TiN (113) surface (Fm-3m), unreconstructed vicinal of Ti-terminated (111), edge termination lowest in energy in PBEsol at midpoint chemical potentials, minimum coordination 3 (on N), Δn_N = +1.3 per period relative to crystal and terraces by LDA on rescaled PBEsol geometries (remark: not checked against measurements) → surface energy (chemical potentials midway between the pure elements' limits) 2.91 J/m²
AlN(10-10) slab whose top Al atoms each carry one OH and whose top N atoms each carry one H, reaction O-H* + AlMe3 → O-AlMe2* + CH4 (first ligand exchange), A_cell = 0.93 nm² by rev-vdW-DF2//r2SCAN+rVV10 (remark: not checked against measurements) → adsorption energy before reaction (negative if bound) -1.27 eV, reaction energy (from the separated reactants to the separated products) -2.72 eV, reaction energy (from the separated reactants to the adsorbed products, before desorption) -2.84 eV, desorption energy of the gaseous product 0.12 eV
an N dangling bond (backed by two Al and one Ga) with Se in place of the N near the interface of SiO2 on the polar faces of Al0.25Ga0.75N, 1.0 Å into the Al0.25Ga0.75N from interface 2, the N face, (000-1), of Al0.25Ga0.75N against SiO2 by HISS (remark: one site in one model; a metastable level in HSE06; includes a wider rearrangement of the stack; its depth differs with its charge; the same calculation in HSE06 missed its lab check) → transition level above valence band of Al0.25Ga0.75N (+2/+1) 0.83 eV
the aqueous cleavage of the Si-Si bond of Si(OH)3-Si(OH)3 (a cluster model of silicon) by OH⁻, 3 further explicit waters, etchant at 1 mol/L, associative path by PBE0-D3(BJ)/SMD//B3LYP-D4 (remark: this method missed its lab check) → Gibbs energy of the reactant complex relative to the separated reactants (25 °C) -22.6 kJ/mol, Gibbs energy of the first transition state relative to the separated reactants (Si-O forms, 25 °C) 17.6 kJ/mol, Gibbs energy of the first intermediate relative to the separated reactants (adduct, 25 °C) 4.7 kJ/mol, Gibbs energy of the second transition state relative to the separated reactants (Si-Si breaks, 25 °C) 39.9 kJ/mol, Gibbs energy of the second intermediate relative to the separated reactants (with the bond broken and a new group on the center, 25 °C) 0.3 kJ/mol, Gibbs energy of the third transition state relative to the separated reactants (2 H transfers, 25 °C) 3.3 kJ/mol
ZnO, complex of Na at the Zn position and S at the O position (Na_Zn–S_O), charge +1, C1 symmetry, local vibrational mode: the 3rd highest of 3 found about its light atoms, an asymmetric Zn-S-Na stretch, in a phonon gap by r2SCAN (remark: its lab check passed, but had no case like this) → harmonic wavenumber 298 cm-1
the intermediate in the aqueous oxidation of the Si-H bond of Si(SiH3)2(OH)-H (a cluster model of silicon) by H2O2 with F⁻, 3 further explicit waters, etchant at 1 mol/L, its parts already together, multistep oxidation; at this point: adduct by ωB97M-V/SMD//B3LYP-D4 → Si-H Wiberg bond order (bond to the leaving group) 0.90, intrinsic atomic orbital charge on the central Si 0.70 e, intrinsic atomic orbital charge on the leaving H -0.17 e
bare Ru(10-10) surface, ordered monolayer of the phosphonic acid C8H19O3P (R-PO(OH)2 → RPO3H* + ½ H2, R = octyl), surface density 3.49 molecules per nm², 2 in each cell by r2SCAN+rVV10 on rev-vdW-DF2 geometries (remark: this kind of calculation missed its lab check; such changes were mostly too negative) → change in work function on coating -1.20 eV
baddeleyite (ZrO2), complex of Cl at the O position and F at the O position (Cl_O–F_O), charge -1, spin 1/2, on the O site with 3 Zr at a mean 2.09 Å and the O site with 3 Zr at a mean 2.09 Å, about C1 symmetry, nucleus: O with 4 Zr at 2.15 to 2.26 Å, 3.81 Å from the atom with the most spin by HSE06 (remark: this charge is never the stable one) → principal ¹⁷O hyperfine value (smallest in size) 2.31 MHz, principal ¹⁷O hyperfine value (middle in size) 2.72 MHz, principal ¹⁷O hyperfine value (largest in size) -7.83 MHz, core-polarization part of the isotropic ¹⁷O hyperfine coupling 2.14 MHz
SiClN(CH3)2(a) → N(CH3)2(a) + SiCl(a), CoSi2(110), Co/Si termination by RPBE//rev-vdW-DF2 → activation barrier from the adsorbed reactant 0.32 eV
Mo(CH2CHCHCH2)3(a) → Mo(CH2CHCHCH2)2(CH2CHCHCH)(a) + H(a) on the Mo(110) facet by optB88-vdW//rev-vdW-DF2 (remark: this method puts whole depositions too far uphill) → reaction energy (each species adsorbed separately) -1.09 eV
amorphous indium gallium zinc oxide with an atomic ratio of In:Ga:Zn = 10:1:1, In atom (bonded to 6 O; 3.50 Å from the defect) at an O vacancy holding two H (charge +2; as one H on metal and a hydroxyl; the missing O was bonded to 2 Ga and 1 Zn; nearest metals Ga at 1.8 Å, Zn at 1.9 Å, Ga at 2.8 Å, Ga at 3.2 Å and In at 3.5 Å) by r2SCAN (remark: such values missed their lab check, which had only other elements; a learned potential made the glass) → quadrupole coupling C_Q of ¹¹⁵In 259 MHz, field-gradient asymmetry η 0.49
GaN, complex of Be at the Ga position and F at the N position (Be_Ga–F_N), in the q = +1 charge state by r2SCAN → Bader charge of N (mean over 3 atoms 2.3 Å from the defect's centre) -1.78 e, Bader charge of Ga (mean over 2 atoms 2.7 Å from the defect's centre) 1.64 e, Bader charge of Ga (one atom 2.8 Å from the defect's centre) 1.64 e, Bader charge of N (mean over 2 atoms 3.4 Å from the defect's centre) -1.60 e, Bader charge of Ga (mean over 2 atoms 3.7 Å from the defect's centre) 1.61 e, Bader charge of N (mean over 2 atoms 3.9 Å from the defect's centre) -1.61 e
amorphous Ga-Zn-O with Ga:Zn = 1:1, O atom (bonded to 2 Ga and 1 Zn; 3.81 Å from the defect) at interstitial H (charge -1; as a hydroxyl; nearest metals Ga at 2.5 Å, Zn at 2.6 Å, Zn at 2.7 Å, Ga at 2.7 Å and Ga at 3.6 Å) by LAK on r2SCAN geometries (remark: such values missed their lab check; a learned potential made the glass; metals trap two of the electrons; includes a lasting rearrangement of the glass) → quadrupole coupling C_Q of ¹⁷O -3.15 MHz
amorphous In-Ga oxide (In:Ga = 3:1), O atom (bonded to 3 In and 1 Ga; 3.11 Å from the defect) at an O vacancy (charge 0; the missing O was bonded to 2 In and 1 Ga; nearest metals In at 1.6 Å, Ga at 1.6 Å, In at 2.3 Å, In at 3.2 Å and Ga at 3.5 Å) by LAK on r2SCAN geometries (remark: such values missed their lab check; a learned potential made the glass) → quadrupole coupling C_Q of ¹⁷O 2.95 MHz
reaction Ir(hfac)(CO)2(g) + 25/2 H2(g) → Ir(s) + 2 CO2(g) + 5 CH4(g) + 6 HF(g), hfac: hexafluoroacetylacetonate by rev-vdW-DF2 (remark: this method missed its lab check, putting depositions too far uphill) → electronic reaction energy -10.20 eV, reaction free energy with each gas at 1 bar (200 °C) -9.10 eV, reaction free energy with each gas at 1 bar (300 °C) -9.23 eV, reaction free energy with each gas at 1 bar (400 °C) -9.33 eV
H-passivated 4H-SiC(000-1), one H on each outermost C, after 12.2 H per nm² have been taken up, removal of one surface atom as SiH4(g), 0.98 nm² slab cell by RPBE//r2SCAN+rVV10 (remark: not checked against measurements; a rebuilt layer, which a real surface needn't reach; an upper bound; on the hexagonally stacked one of this polytype's two terraces) → removal energy (at the easiest site found, with any ligands taken from the surface) 3.11 eV
hydroxylated (101) face of α-cristobalite (SiO2) bearing 4.9 Q³ silanols per nm², etch step (*O)3Si(CH3) + H2O(g) → (*O)2Si(CH3)(OH) + *OH (H2O breaking the Si-O back bond), A_cell = 1.63 nm² by rev-vdW-DF2//r2SCAN+rVV10 (remark: r2SCAN+rVV10 missed its lab check on barriers) → activation barrier (from the adsorbed state) 1.99 eV
interstitial Ag atom in a-SiOₓ (x = 1.5), q = -1 e, Fermi level in mid-gap, arithmetic mean over the global-minimum sites of the cells by DD-PBE0 on r2SCAN geometries (remark: not checked against measurements; the glass is a bond-switching model) → solution energy (against a free Ag atom) 0.82 eV
reaction Ni(CH3N(CH3)CH2C(CH3)O)(dmap)* → Ni(dmap)* + CH3N(CH3)CH2C(CH3)O* on Al-terminated Ni2Al3(10-11), dmap: 1-dimethylamino-2-propoxide by r2SCAN+rVV10//rev-vdW-DF2 (remark: this method puts whole depositions too far uphill; a bond is so stretched that an adsorbate may be little more than its pieces) → reaction energy (each species adsorbed separately) -1.12 eV
TiSi2 (P6222), C40 structure, (0001)[01-10] shear, all other stress components relaxed by r2SCAN → shear modulus (at small strain) 101 GPa
single Ag atom adsorbed on Al(111) at a biaxial strain of −3% by transition-state theory on RPBE with r2SCAN+rVV10's prefactor (remark: not checked against measurements; only a scale, as the barrier is under 3 kT) → rate per path of hopping in the easiest direction (25 °C) 1.2e+11 s⁻¹, rate per path of hopping in the easiest direction (100 °C) 1.9e+11 s⁻¹, rate per path of hopping in the easiest direction (250 °C) 3.3e+11 s⁻¹, rate per path of hopping in the easiest direction (400 °C) 4.5e+11 s⁻¹
HfO2 (Pca21), complex of Al at the Hf position and N at the O position (Al_Hf–N_O), charge +1, at a 3-fold site of O, C1 symmetry, local vibrational mode: the only one, mainly a stretch of O-N by HSE06 at r2SCAN's lattice (remark: its lab check passed, but had no case like this) → harmonic wavenumber 1002 cm-1
the gas-phase protolysis MoO(OH)2Cl2 + H2O → MoO(OH)3Cl + HCl by transition-state theory with Eckart tunneling on r2SCAN-D4//ωB97X-D3(BJ) (remark: the same calculation in ωB97M-V missed its lab check on rates) → log10 of the rate constant in cm³ molecule⁻¹ s⁻¹ (100 °C, high-pressure limit) -13.6, log10 of the rate constant in cm³ molecule⁻¹ s⁻¹ (200 °C, high-pressure limit) -13.6, log10 of the rate constant in cm³ molecule⁻¹ s⁻¹ (300 °C, high-pressure limit) -13.6, log10 of the rate constant in cm³ molecule⁻¹ s⁻¹ (400 °C, high-pressure limit) -13.6
bare InP(110), N atom (bonded to H and 2 Si, and to In of the surface) of intact adsorbed SiMe3(NHSiMe3), coverage 0.68 per nm² by r2SCAN ΔSCF on r2SCAN+rVV10 geometries (remark: its lab check passed, but had no case like this) → core-level N 1s binding energy (from the vacuum level of the adsorbate-free surface, calibrated to one measured line) 403.51 eV
wurtzite CdS (P63mc) with In on 6.25% of the Cd sites (1.2×10²¹ cm⁻³), periodic array of neutral dopants, at the undoped r2SCAN+rVV10 lattice, no spin-orbit coupling by LAK on r2SCAN geometries (remark: not checked against measurements) → shift of the valence band edge on doping (aligned at the host's cores) -0.047 eV, spectral weight kept by the valence band edge 91 %, share of the valence band edge on In 0.2 %, shift of the conduction band edge on doping (aligned at the host's cores) -0.213 eV, spectral weight kept by the conduction band edge 91 %, share of the conduction band edge on In 14 %
acac loss from adsorbed Rh(acac)(CO)2, giving Rh(CO)2* and acac*, over Rh(211) at a precoverage of 7.3 CO per nm², 1.78 nm² cell, acac: acetylacetonate by rev-vdW-DF2 (remark: this method missed its lab check on clean surfaces' barriers; it binds differently on the clean surface) → energy of the transition state less that on the clean surface, both relative to the gas 2.12 eV
Ni (Fm-3m), unsupported 0.52-nm-thick nanosheet with (100) faces, made, 3 atomic layers thick, [011] transport direction, T = 300 K by RPBE on rescaled PBEsol geometries (remark: not checked against measurements) → ballistic conductance per width (Fermi level shifted by -0.2 eV) 11.1 G₀/nm, ballistic conductance per width (Fermi level shifted by -0.1 eV) 10.9 G₀/nm, ballistic conductance per width (Fermi level shifted by +0.1 eV) 11.0 G₀/nm, ballistic conductance per width (Fermi level shifted by +0.2 eV) 9.59 G₀/nm
amorphous In-Zn-O with In:Zn = 1:2, random atom, defectless by HSE06 ΔSCF on r2SCAN geometries (remark: not checked against measurements; a learned potential made the glass) → core-level O 1s binding-energy shift (relative to its element's mean in the defect-free film, mean over 56 sites) -0.01 eV, core-level O 1s binding-energy shift (relative to its element's mean in the defect-free film, lowest of 56 sites) -0.89 eV, core-level O 1s binding-energy shift (relative to its element's mean in the defect-free film, highest of 56 sites) 0.49 eV, scatter (1σ) of the core-level O 1s binding-energy shift (over 56 sites) 0.29 eV, core-level O 1s binding-energy shift (relative to its element's mean in the defect-free film, mean over the 4 sites where it's bonded to 2 In and 1 Zn) -0.17 eV, core-level O 1s binding-energy shift (relative to its element's mean in the defect-free film, mean over the 17 sites where it's bonded to 2 In and 2 Zn) -0.08 eV
rhombohedral BaTiO3, K at the Ba position (K_Ba) by r2SCAN → Bader charge of the K atom (defect charge +1) 0.84 e, Bader charge of the K atom (defect charge -1) 0.83 e
rutile SnO2 (P42/mnm), Tc at the Sn position (Tc_Sn), μ_tot(q = +1) = 2 μB, μ_tot(q = 0) = 3 μB by DD-r2SCAN (remark: such values missed their lab check) → vertical emission energy if radiative (electron capture at charge +1) 1.27 eV, vertical photoionization energy (electron release from charge 0) 3.09 eV, vertical emission energy if radiative (hole capture at charge 0) 0.90 eV, vertical photoionization energy (hole release from charge +1) 2.72 eV
freestanding monolayer h-BN, one impact of a neutral 5 eV H atom, incident along the normal, on a line that passes 0.71 Å from B at the top and 0.73 Å from N at the top, slab at 0 K by r2SCAN molecular dynamics (remark: not checked against measurements; one trajectory, not a mean) → kinetic energy of the reflected H 3.38 eV, share of its energy that the reflected H keeps 67.6 %, exit angle of the reflected H (from the normal) 9 degrees, scattering angle of the reflected H (from its incident direction) 171 degrees
a shorted capacitor of polar (Pca21) Hf0.5Zr0.5O2 (001) between W(110) electrodes, 8 cation planes thick, ordered alloy, bcc W strained to fit the film, abrupt single-domain model, polarization counted from cubic fluorite, with 1/2 O removed and 1/2 F added for each outermost cation at its top interface by PBEsol on r2SCAN+rVV10 geometries (remark: not checked against measurements; such voltages were far off in lab checks, mostly with the wrong sign) → built-in voltage (top electron barrier minus bottom, at zero displacement field) -0.15 V